Zr₂Pt₂GaP [I-42d, #122] was studied in GGA-PBEsol, where its θ_D^el equals 298.7 K. Sc3Sb2 [R-3m] was studied in GGA-PBEsol, where its average volume per atom equals 24.8 Å³ per atom.